{"formula": "amorphous In-Ga-Zn oxide (In:Ga:Zn = 1:3:6)", "case": "O atom (bonded to 1 In, 1 Ga and 2 Zn; 3.00 Å from the defect) at an O vacancy (charge 0; the missing O was bonded to 1 In, 2 Ga and 1 Zn; nearest metals Ga at 1.6 Å, Ga at 1.7 Å, Zn at 1.8 Å, In at 2.8 Å and Ga at 3.2 Å)", "xc": "r2SCAN meta-GGA", "remark": "not checked against measurements; a learned potential made the glass; with the core hole its sign may differ", "initial-state O 1s core-level shift (CLS) from the mean O binding energy in the defect-free film [eV]": 0.70, "defect-induced initial-state shift in the O 1s binding energy of the same atom [eV]": -0.06}
{"formula": "amorphous In-Ga-Zn-O (In:Ga:Zn = 1:3:2)", "case": "O atom (bonded to 1 In, 1 Ga and 2 Zn; 2.74 Å from the defect) at interstitial H (charge -1; as a hydroxyl; nearest metals Ga at 2.4 Å, Ga at 2.4 Å, In at 2.6 Å, In at 2.6 Å and Ga at 3.0 Å)", "xc": "r2SCAN meta-GGA", "remark": "not checked against measurements; a learned potential made the glass; it may ionize in a larger cell; metals trap two of the electrons, and in HSE06 such forms are almost never as stable as charge +1; without the cell's charged background, about 0.2 eV higher per unit of positive charge; with the core hole its sign may differ", "initial-state O 1s core-level shift (CLS) from the mean O binding energy in the defect-free film [eV]": 0.34, "defect-induced initial-state shift in the O 1s binding energy of the same atom [eV]": -0.09}
{"formula": "amorphous In2O3", "case": "O atom (bonded to 4 In; 3.71 Å from the defect) at interstitial H (charge +1; as a hydroxyl; nearest metals In at 2.7 Å, In at 2.8 Å, In at 3.1 Å, In at 3.2 Å and In at 3.2 Å)", "xc": "r2SCAN meta-GGA", "remark": "not checked against measurements; a learned potential made the glass; includes a lasting rearrangement of the glass; without the cell's charged background, about 0.2 eV higher per unit of positive charge; with the core hole its sign may differ", "initial-state O 1s core-level shift (CLS) from the mean O binding energy in the defect-free film [eV]": 0.90, "defect-induced initial-state shift in the O 1s binding energy of the same atom [eV]": 0.23}
{"formula": "amorphous InGaZnO4", "case": "O atom (bonded to 1 In, 1 Ga and 2 Zn; 3.57 Å from the defect) at interstitial H (charge -1; as H on metal; nearest metals Zn at 1.7 Å, Zn at 1.7 Å, Ga at 2.8 Å, Zn at 3.4 Å and Ga at 3.5 Å)", "xc": "r2SCAN meta-GGA", "remark": "not checked against measurements; a learned potential made the glass; usually not the lowest form at this charge; includes a lasting rearrangement of the glass; without the cell's charged background, about 0.2 eV higher per unit of positive charge; with the core hole its sign may differ", "initial-state O 1s core-level shift (CLS) from the mean O binding energy in the defect-free film [eV]": -0.19, "defect-induced initial-state shift in the O 1s binding energy of the same atom [eV]": 0.03}
{"formula": "amorphous In-Ga-Zn-O (In:Ga:Zn = 10:1:1)", "case": "O atom (bonded to 4 In; to 3 In without the defect; 2.77 Å from the defect) at interstitial H (charge -1; as a hydroxyl; nearest metals In at 2.4 Å, In at 2.5 Å, In at 2.5 Å, In at 2.6 Å and In at 3.1 Å)", "xc": "r2SCAN meta-GGA", "remark": "not checked against measurements; a learned potential made the glass; it may ionize in a larger cell; metals trap two of the electrons, and in HSE06 such forms are almost never as stable as charge +1; includes a lasting rearrangement of the glass; without the cell's charged background, about 0.2 eV higher per unit of positive charge; with the core hole its sign may differ", "initial-state O 1s core-level shift (CLS) from the mean O binding energy in the defect-free film [eV]": 0.24, "defect-induced initial-state shift in the O 1s binding energy of the same atom [eV]": 0.25}
{"formula": "amorphous In-Ga-Zn-O (In:Ga:Zn = 2:1:2)", "case": "O atom (bonded to 2 In, 1 Ga and 1 Zn; 3.47 Å from the defect) at an O vacancy holding one H (charge -1; as H on metal; the missing O was bonded to 2 In and 2 Zn; nearest metals In at 2.2 Å, In at 2.2 Å, Zn at 2.5 Å, Zn at 2.9 Å and Zn at 3.0 Å)", "xc": "r2SCAN meta-GGA", "remark": "not checked against measurements; a learned potential made the glass; it may ionize in a larger cell; metals trap two of the electrons, and in HSE06 such forms are almost never as stable as charge +1; includes a lasting rearrangement of the glass; without the cell's charged background, about 0.2 eV higher per unit of positive charge; with the core hole its sign may differ", "initial-state O 1s core-level shift (CLS) from the mean O binding energy in the defect-free film [eV]": 0.71, "defect-induced initial-state shift in the O 1s binding energy of the same atom [eV]": 0.35}
{"formula": "amorphous In-Ga-Zn-O (In:Ga:Zn = 4:1:1)", "case": "O vacancy holding one H (charge -1; with two electrons trapped on metals)", "xc": "r2SCAN meta-GGA", "remark": "not checked against measurements; a learned potential made the glass; without the cell's charged background, about 0.2 eV higher per unit of positive charge; with the core hole its sign may differ; most sites may ionize in a larger cell; some sites aren't minima in HSE06; some sites include a lasting rearrangement of the glass; most sites are probably less stable than at charge +1", "initial-state ΔEB(O 1s) (mean for the defect's O neighbors within 4 Å, referenced to the same atoms in the defect-free cell, averaged over 10 sites) [eV]": -0.04, "defect-induced change in the average initial-state 1s binding energy of the same oxygen atoms within 4 Å of the defect (minimum across 10 sites) [eV]": -0.18, "initial-state O 1s core-level shift (CLS) in binding energy, averaged over O within a 4 Å radius of the defect versus the same atoms in the pristine host, highest among 10 defect sites [eV]": 0.07}
{"formula": "amorphous In-Zn mixed oxide with a molar In-to-Zn ratio of 1:1", "case": "O atom (bonded to 2 In and 2 Zn; to 2 In and 1 Zn without the defect; 3.82 Å from the defect) at interstitial H (charge -1; as a hydroxyl; nearest metals In at 2.7 Å, In at 2.7 Å, In at 2.9 Å, In at 3.1 Å and Zn at 3.1 Å)", "xc": "r2SCAN meta-GGA", "remark": "not checked against measurements; a learned potential made the glass; it may ionize in a larger cell; metals trap two of the electrons, and in HSE06 such forms are almost never as stable as charge +1; includes a lasting rearrangement of the glass; without the cell's charged background, about 0.2 eV higher per unit of positive charge; with the core hole its sign may differ", "initial-state O 1s core-level shift (CLS) from the mean O binding energy in the defect-free film [eV]": -0.20, "defect-induced initial-state shift in the O 1s binding energy of the same atom [eV]": 0.03}
{"formula": "amorphous In-Zn mixed oxide with a molar In-to-Zn ratio of 1:3", "case": "O atom (bonded to 1 In and 3 Zn; 2.71 Å from the defect) at an O vacancy holding two H (charge +2; as one H on metal and a hydroxyl; the missing O was bonded to 2 In and 2 Zn; nearest metals Zn at 1.8 Å, Zn at 2.3 Å, In at 2.5 Å, In at 2.6 Å and Zn at 2.8 Å)", "xc": "r2SCAN meta-GGA", "remark": "not checked against measurements; a learned potential made the glass; without the cell's charged background, about 0.2 eV higher per unit of positive charge; with the core hole its sign may differ", "initial-state O 1s core-level shift (CLS) from the mean O binding energy in the defect-free film [eV]": 0.20, "defect-induced initial-state shift in the O 1s binding energy of the same atom [eV]": 0.07}
{"formula": "amorphous In-Ga mixed oxide with a molar In-to-Ga ratio of 2:1", "case": "O atom (bonded to 2 In and 1 Ga; 3.33 Å from the defect) (the lower in shift of 2 such) at an O vacancy holding two H (charge +2; as one H on metal and a hydroxyl; the missing O was bonded to 3 In and 1 Ga; nearest metals In at 2.1 Å, Ga at 2.1 Å, In at 2.4 Å, In at 2.6 Å and In at 3.3 Å)", "xc": "r2SCAN meta-GGA", "remark": "not checked against measurements; a learned potential made the glass; without the cell's charged background, about 0.2 eV higher per unit of positive charge; with the core hole its sign may differ", "initial-state O 1s core-level shift (CLS) from the mean O binding energy in the defect-free film [eV]": 0.03, "defect-induced initial-state shift in the O 1s binding energy of the same atom [eV]": 0.16}
{"formula": "amorphous In-Ga oxide (In:Ga = 3:1)", "case": "O atom (bonded to 3 In; 3.07 Å from the defect) at an O vacancy holding one H (charge -1; as H on metal; the missing O was bonded to 2 In and 1 Ga; nearest metals In at 2.0 Å, In at 2.0 Å, In at 3.4 Å, In at 3.4 Å and In at 3.5 Å)", "xc": "r2SCAN meta-GGA", "remark": "not checked against measurements; a learned potential made the glass; metals trap two of the electrons, and in HSE06 such forms are almost never as stable as charge +1; without the cell's charged background, about 0.2 eV higher per unit of positive charge; with the core hole its sign may differ", "initial-state O 1s core-level shift (CLS) from the mean O binding energy in the defect-free film [eV]": -0.37, "defect-induced initial-state shift in the O 1s binding energy of the same atom [eV]": -0.01}
{"formula": "amorphous In-Ga-Zn-O (In:Ga:Zn = 1:1:4)", "case": "O atom (bonded to 1 Ga and 3 Zn; 2.71 Å from the defect) at interstitial H (charge -1; as a hydroxyl; nearest metals Zn at 2.5 Å, In at 2.5 Å, Zn at 2.6 Å, Zn at 2.6 Å and In at 2.7 Å)", "xc": "r2SCAN meta-GGA", "remark": "not checked against measurements; a learned potential made the glass; it may ionize in a larger cell; metals trap two of the electrons, and in HSE06 such forms are almost never as stable as charge +1; includes a lasting rearrangement of the glass; without the cell's charged background, about 0.2 eV higher per unit of positive charge; with the core hole its sign may differ", "initial-state O 1s core-level shift (CLS) from the mean O binding energy in the defect-free film [eV]": 0.41, "defect-induced initial-state shift in the O 1s binding energy of the same atom [eV]": -0.12}
{"formula": "amorphous In-Zn oxide (In:Zn = 1:5)", "case": "O atom (bonded to 4 Zn; 3.81 Å from the defect) at interstitial H (charge +1; as a hydroxyl; nearest metals Zn at 2.4 Å, In at 2.8 Å, Zn at 2.8 Å, Zn at 2.8 Å and In at 2.9 Å)", "xc": "r2SCAN meta-GGA", "remark": "not checked against measurements; a learned potential made the glass; includes a lasting rearrangement of the glass; without the cell's charged background, about 0.2 eV higher per unit of positive charge; with the core hole its sign may differ", "initial-state O 1s core-level shift (CLS) from the mean O binding energy in the defect-free film [eV]": -0.11, "defect-induced initial-state shift in the O 1s binding energy of the same atom [eV]": 0.00}
{"formula": "amorphous In-Ga-Zn-O (In:Ga:Zn = 2:1:1)", "case": "O atom (bonded to 2 In and 1 Ga; 3.69 Å from the defect) at an O vacancy (charge +2; the missing O was bonded to 4 In; nearest metals In at 2.1 Å, In at 2.2 Å, In at 2.6 Å, In at 2.9 Å and In at 3.5 Å)", "xc": "r2SCAN meta-GGA", "remark": "not checked against measurements; a learned potential made the glass; without the cell's charged background, about 0.2 eV higher per unit of positive charge; with the core hole its sign may differ", "initial-state O 1s core-level shift (CLS) from the mean O binding energy in the defect-free film [eV]": 0.09, "defect-induced initial-state shift in the O 1s binding energy of the same atom [eV]": 0.29}
{"formula": "amorphous In-Ga-Zn-O (In:Ga:Zn = 1:4:1)", "case": "O atom (bonded to 1 In and 2 Ga; 2.78 Å from the defect) at an O vacancy holding two H (charge 0; as two H on metals; the missing O was bonded to 1 In and 2 Ga; nearest metals Ga at 2.1 Å, Ga at 2.4 Å, In at 2.5 Å, Ga at 2.9 Å and Ga at 3.3 Å)", "xc": "r2SCAN meta-GGA", "remark": "not checked against measurements; a learned potential made the glass; with the core hole its sign may differ", "initial-state O 1s core-level shift (CLS) from the mean O binding energy in the defect-free film [eV]": 0.06, "defect-induced initial-state shift in the O 1s binding energy of the same atom [eV]": 0.07}
{"formula": "amorphous In-Ga oxide (In:Ga = 1:2)", "case": "O atom (bonded to 1 In and 2 Ga; 3.37 Å from the defect) at an O vacancy (charge 0; the missing O was bonded to 2 In and 1 Ga; nearest metals Ga at 1.6 Å, In at 1.9 Å, In at 2.4 Å, Ga at 3.0 Å and Ga at 3.4 Å)", "xc": "r2SCAN meta-GGA", "remark": "not checked against measurements; a learned potential made the glass; with the core hole its sign may differ", "initial-state O 1s core-level shift (CLS) from the mean O binding energy in the defect-free film [eV]": -0.01, "defect-induced initial-state shift in the O 1s binding energy of the same atom [eV]": 0.08}